HSE06 predicts that AlGeTe3 (P-31m) has an electronic dielectric constant of 9.92, an optical index n of 3.15, a birefringence of 0.922, a below-bandgap Fresnel reflectance of 0.268 and a high-frequency polarizability α∞ of 26.7 Å³ per formula unit.
r²SCAN+U gives Mn4OF6 (P42/nmc) (remark: without LO-TO splitting) a maximum zone-center phonon frequency (no LO-TO splitting) of 508 cm⁻¹.
r2SCAN predicts that BT4 (No. 59) has a vibrational free energy at 50 K of 68 meV atom⁻¹, a vibrational free energy at 100 K of 67 meV atom⁻¹, a vibrational free energy at 200 K of 57 meV atom⁻¹, a vibrational free energy at 298 K of 41 meV atom⁻¹, a vibrational free energy at 600 K of -45 meV atom⁻¹ and a vibrational free energy at 1000 K of -214 meV atom⁻¹.
r²SCAN+rVV10 gives BaIn2P2 (No. 194) (temperature: 600 K) a lattice thermal conductivity of 3.4 W/m·K, a monoisotopic lattice thermal conductivity of 3.4 W/m·K, a lattice thermal conductivity of a polycrystal with 100 nm grains of 2.2 W/m·K, a lattice thermal diffusivity of 2.3 mm²/s, a constant-volume heat capacity of 1.47 MJ/(m³ K) and a heat-capacity-weighted anharmonic linewidth-to-frequency ratio in percent of 2.7.
r²SCAN+U gives Al2Co3O12Si3 (No. 230) (temperature: 300 K) a median mean free path of heat-carrying phonons of 1.5 nm, a median heat-carrier speed of 2.5 km s⁻¹ and a median τ of heat-carrying phonons of 0.73 ps.
r2SCAN gives AlAuPr (No. 62) an unscreened plasma energy ħω_pl of 3.2 eV, a root-mean-square Fermi velocity of 0.33 ×10⁶ m/s, an electronic density of states N(EF) for both spin directions of 0.78 per eV per atom, a λep of 0.70, a transport electron-phonon coupling constant of 0.74 and a phonon energy at 50% of the integrated transport EPC strength λtr of 9.8 meV.
r2SCAN gives Na4O5U (No. 87) (temperature: 600 K) a phononic part of the thermal conductivity for heat flow along the crystallographic a axis of 2.1 W/m·K, a lattice thermal conductivity along the b axis of 2.1 W/m·K and a κ_lat (c axis) of 3.0 W/m·K.
r2SCAN predicts that Pd25Ge9 (P-3) has a Pd RMS displacement per axis at 298 K of 0.099 Å and a Ge RMS displacement per axis at 298 K of 0.092 Å.
r2SCAN predicts that CrSe6V3 (No. 2) has a net magnetic moment μ of 0.90 μB/atom.
HSE06 + spin-orbit coupling gives conduction electrons in BaPd2Se4 (No. 11) a Seebeck coefficient at room temperature and a carrier concentration of 1e+18 cm⁻³ of -449 uV/K, a Seebeck coefficient at room temperature and a carrier concentration of 1e+19 cm⁻³ of -254 uV/K, a Seebeck coefficient at room temperature and a carrier concentration of 1e+20 cm⁻³ of -88 uV/K and a Seebeck coefficient at room temperature and a carrier concentration of 1e+21 cm⁻³ of -17 uV/K.
r²SCAN+rVV10 and r²SCAN predicts that Ag2SiTe2Se (Cmc21) (remark: signs depend on the cell's orientation) has a piezoelectric tensor component e15 of -0.13 C/m2, a piezoelectric tensor component e24 of -0.06 C/m2, a piezoelectric tensor component e31 of -0.04 C/m2, a piezoelectric tensor component e32 of -0.16 C/m2 and a piezoelectric tensor component e33 of -0.19 C/m2.
r²SCAN + spin-orbit coupling predicts that AuI3Rb (No. 12) (remark: The undoped crystal's own electrons and holes change the coefficient by 10 μV/K or more up to 10¹⁹ per cm³ at 600 K and up to 10²⁰ at 900 K, and the second set's often at heavier doping and lower temperature too. Those values, of which some even have their sign reversed, hang on the gap, and on giving electrons and holes the same relaxation time. r2SCAN usually makes a gap too narrow. HSE06 gives these bands a gap of 0.79 eV) has a conductivity-to-relaxation-time ratio (undoped, most conductive direction, 300 K) of 0.00049 ×10¹⁸ per Ω m s, a conductivity-to-relaxation-time ratio (undoped, most conductive direction, 600 K) of 0.17 ×10¹⁸ per Ω m s, a conductivity-to-relaxation-time ratio (undoped, most conductive direction, 900 K) of 1.4 ×10¹⁸ per Ω m s, a second-largest eigenvalue of the σ/τ tensor at zero doping and 300 K of 0.00036 ×10¹⁸ per Ω m s, a second-largest eigenvalue of the σ/τ tensor at zero doping and 600 K of 0.11 ×10¹⁸ per Ω m s and a second-largest eigenvalue of the σ/τ tensor at zero doping and 900 K of 0.87 ×10¹⁸ per Ω m s.
r²SCAN+U predicts that Fe2O12Se4Sr (No. 10) (temperature: 300 K) has a median mean free path of heat-carrying phonons of 28 nm, a median heat-carrier speed of 2.7 km s⁻¹ and a median τ of heat-carrying phonons of 10 ps.
r2SCAN predicts that MgO8P2Sn (No. 12) (temperature: 600 K) has a κL ∥ a (within one 100 nm grain) of 3.1 W/m·K, a κL along b in a single 100 nm grain of 4.3 W/m·K and a grain-interior phonon thermal conductivity parallel to c at 100 nm grain size of 2.2 W/m·K.
r²SCAN+rVV10 gives InGaAlSb3 (Imm2) (at 600 K) a κL ∥ a (within one 100 nm grain) of 3.7 W/m·K, a κL along b in a single 100 nm grain of 3.8 W/m·K and a grain-interior phonon thermal conductivity parallel to c at 100 nm grain size of 1.9 W/m·K.
r²SCAN+U predicts that calcium chromite (No. 59) has an upper limit of the phonon spectrum of 693 cm⁻¹, a highest Γ-point LO phonon wavenumber of 688 cm⁻¹, an average phonon frequency of 393 cm⁻¹, a first-moment Debye temperature of 754 K, a widest gap in the phonon density of states of 0 cm⁻¹ and a zero-point energy of 73.1 meV atom⁻¹.